Q: What does HSE06 hybrid DFT give for monoclinic Al$_{3}$BO$_{6}$ (space group P2$_{1}$)?
A: The ΔE$_{f}$ is -2.97 eV atom⁻¹.

Task: estimate the HSE06 hybrid DFT result for TiTc2O6 (space group P-31m).
Answer: ΔE$_{f}$ -2.06 eV atom⁻¹

Task: estimate the r2SCAN+rVV10 result for rhombohedral PbSnO$_{3}$ (space group R$\bar{3}$).
Answer: ΔE$_{f}$ -1.66 eV atom⁻¹

Q: What does r2SCAN meta-GGA give for Pb6Sn3S10 (space group I-4m2)?
A: The net magnetization is 0.00 μB per atom.

Task: estimate the r2SCAN meta-GGA result for tetragonal MnOs$_{2}$B$_{2}$ (space group P4/mbm).
Answer: net magnetization 0.00 μB per atom

Task: estimate the r2SCAN+rVV10 result for tetragonal Y$_{2}$ZnO$_{2}$Cl$_{4}$ (space group P$\bar{4}$m2).
Answer: mass per unit volume 3.89 g cm⁻³, E$_{hull}$ (compound itself excluded from the hull) 23 meV atom⁻¹ and cohesive energy of the solid 5.16 eV atom⁻¹

Task: estimate the r2SCAN+rVV10 result for Cu2VPN4 (space group I-4).
Answer: mass per unit volume 5.41 g cm⁻³ and cohesive energy of the solid 4.97 eV atom⁻¹

Task: estimate the r2SCAN+rVV10 result for Pt5Bi4Te2 (space group P-3m1) (no spin).
Answer: cell volume per atom 23.3 Å3/atom

Task: estimate the r2SCAN+rVV10 result for C20Sb3O2F5 (space group P-1).
Answer: cell volume per atom 11.8 Å3/atom

Task: estimate the r2SCAN+U result for orthorhombic NaCoO$_{2}$ (space group Pna2$_{1}$).
Answer: computed minimum direct energy gap 1.74 eV

Task: estimate the r2SCAN+U result for cubic Cs$_{4}$Mn$_{3}$Cl$_{12}$ (space group Im$\bar{3}$m).
Answer: mass per unit volume 3.44 g cm⁻³ and total DOS at the Fermi energy 0.105 per eV per atom

Task: estimate the DFT (PBE) result for monoclinic Co$_{2}$Pd$_{2}$Au (space group C2/m).
Answer: ΔE$_{f}$ 0.09 eV atom⁻¹

Task: estimate the r2SCAN+rVV10 result for triclinic BePdF$_{6}$ (space group P$\bar{1}$).
Answer: cell volume per atom 11.1 Å3/atom

Task: estimate the HSE06 hybrid DFT result for rhombohedral La$_{2}$GeICl (space group R3m).
Answer: computed minimum direct energy gap 0.93 eV

Q: What does r2SCAN meta-GGA give for Heusler Co$_{2}$NbAl (space group Fm$\bar{3}$m)?
A: The mass per unit volume is 7.55 g cm⁻³, the E$_{hull}$ (compound itself excluded from the hull) is -123 meV atom⁻¹, the cohesive energy of the solid is 5.33 eV atom⁻¹ and the total DOS at the Fermi energy is 0.20 per eV per atom.

Task: estimate the r2SCAN meta-GGA result for alpha-SrCr$_{2}$O$_{4}$.
Answer: net magnetization 0.00 μB per atom

Task: estimate the r2SCAN meta-GGA result for hexagonal BaCeN$_{2}$ (space group P6$_{3}$/mmc).
Answer: net magnetization 0.00 μB per atom

Q: What does DFT (PBE) give for orthorhombic Lu$_{2}$Rh$_{5}$B$_{2}$ (space group Pbam)?
A: The mass per unit volume is 10.82 g cm⁻³, the E$_{hull}$ (compound itself excluded from the hull) is 49 meV atom⁻¹, the cohesive energy of the solid is 6.24 eV atom⁻¹ and the total DOS at the Fermi energy is 0.35 per eV per atom.

Q: What does r2SCAN meta-GGA give for monoclinic MnPb$_{8}$O (space group C2/m)?
A: The cell volume per atom is 27.5 Å3/atom.

Q: What does r2SCAN+U give for monoclinic TiClF$_{2}$ (space group Cm) (remark: the magnetic order is undecided)?
A: The largest local moment is 0.70 Bohr magnetons, the magnetization is 0.17 T and the energy advantage of parallel spin alignment over the best alternative arrangement is 0.1 meV per magnetic atom.

Q: What does r2SCAN+rVV10 give for trigonal Mg$_{2}$ZrBr$_{6}$ (space group P$\bar{3}$m1) (remark: the magnetic order is undecided)?
A: The largest local moment is 0.42 Bohr magnetons, the magnetization is 0.00 T, the unsigned degree of spin polarisation at E$_{F}$ is 0.0 % and the energy advantage of parallel spin alignment over the best alternative arrangement is -5 meV per magnetic atom.

Q: What does DFT (PBE) give for rhombohedral ZrTi$_{4}$N$_{5}$ (space group R$\bar{3}$m)?
A: The incompressibility is 268 GPa.

Q: What does HSE06 hybrid DFT give for rhombohedral RbBaCl$_{3}$ (space group R$\bar{3}$)?
A: The computed minimum direct energy gap is 6.49 eV.

Q: What does r2SCAN meta-GGA give for Li4Mo5O10 (space group P-1)?
A: The largest local moment is 1.10 Bohr magnetons, the magnetization is 0.00 T and the energy advantage of parallel spin alignment over the best alternative arrangement is -41 meV per magnetic atom.